DFT results

At the HSE06-D3(BJ)//r2SCAN+rVV10 level, the reaction MoOCl4 → MoOCl4* (in which the surface's O-H bond parts) on amorphous HfO2 surface bearing 6.7 OH groups per nm² (cell footprint 1.19 nm²) (remark: not checked against measurements; one patch of a glass that a learned potential made; other bonds change too) shows a reaction energy from the separated reactants to the adsorbed products of -2.32 eV. According to RPBE//r2SCAN+rVV10, the reaction C5H14NSi* → CH2* + C4H12NSi* at a full inhibitor layer of (dimethylamino)trimethylsilane (bound by SiMe3(NMe2) → SiC5H14N* + ½ H2; 1.9 per nm²) on clean Cu(110) (cell footprint 1.08 nm²) (remark: r2SCAN+rVV10 missed its lab check on layers' densities and losses; the products may lie far above their lowest places) has a reaction energy to the adsorbed products of 1.33 eV. According to r2SCAN+rVV10, the reaction Ru(dmbd)(CO)3 → Ru(dmbd)(CO)2* + CO (Ru(dmbd)(CO)3 = tricarbonyl(2,3-dimethylbutadiene)ruthenium) on (0001)-oriented hexagonal La2O3 with a hydroxyl-terminated surface carrying 10.0 OH sites per nm² (cell footprint 1.20 nm²) (remark: not checked against measurements; the slab has a lower form; the surface has many forms, and lower ones may exist) has a reaction energy from the separated reactants to the adsorbed products of -0.21 eV, an overall reaction energy, separated reactants to separated products of 0.05 eV and a product desorption energy of 0.26 eV. According to rev-vdW-DF2//r2SCAN+rVV10, the reaction N-H* + Ru(dmpd)2 → N-Ru(dmpd)* + Hdmpd (Ru(dmpd)2 = bis(2,4-dimethylpentadienyl)ruthenium) on a-Si3N4 slab terminated by NH2 (4.3 nm⁻²) and NH (4.3 nm⁻²) (cell footprint 1.16 nm²) (remark: not checked against measurements; its edge-sharing tetrahedra may be unusually reactive; one patch of a glass that a learned potential made; the slab has a lower form) has a ΔE, separated reactants → separated products, annealed surface of 0.73 eV. At the rev-vdW-DF2//r2SCAN+rVV10 level, the reaction [C4H10Si]H* + MoCl5 → [C4H10Si]MoCl4* + HCl at a full inhibitor layer of butylsilane (bound by SiH3(nBu) → SiC4H11* + ½ H2; 5.6 per nm²), less one molecule per cell, on bare TiN(100) (1.78 nm² cell) (remark: not checked against measurements; other bonds change too) shows an overall reaction energy, separated reactants to separated products of 0.63 eV. According to rev-vdW-DF2//r2SCAN+rVV10, the reaction MoCl5 → MoCl4* + Cl* at a full inhibitor layer of pinacolborane (bound by HBpin → BC6H12O2* + ½ H2; 2.6 per nm²) on clean Mo(110) (cell footprint 1.54 nm²) (remark: not checked against measurements; other bonds change too) has a reaction energy from the separated reactants to the adsorbed products of -3.85 eV. At the HSE06-D3(BJ)//r2SCAN+rVV10 level, the reaction O-[C3H9Si]* + NiCp2 → O-Ni(C5H5)* + [C3H9Si]C5H5 (NiCp2 = bis(cyclopentadienyl)nickel) at a full inhibitor layer of (dimethylamino)trimethylsilane (bound by SiMe3(NMe2) + H* → SiC3H9* + C2H7N; 0.7 per nm²) on model SiOCH: methylated a-SiO2, 2.8 Si-CH3 nm⁻², 1.4 OH nm⁻² (cell footprint 1.45 nm²) (remark: not checked against measurements; one patch of a glass that a learned potential made; the slab may have a lower form) shows a reaction energy from the separated reactants to the adsorbed products of 1.41 eV. According to r2SCAN+rVV10, the reaction MoO2Cl2 → MoO2Cl* + Cl* at a full inhibitor layer of butanethiol (bound by BuSH → C4H9S* + ½ H2; 6.1 per nm²), less one molecule per cell, on clean W(110) (cell footprint 1.48 nm²) (remark: not checked against measurements; the inhibitors move aside, over an unknown barrier; the reference layer relaxed to a lower form) has a reaction energy from the separated reactants to the adsorbed products of -4.06 eV.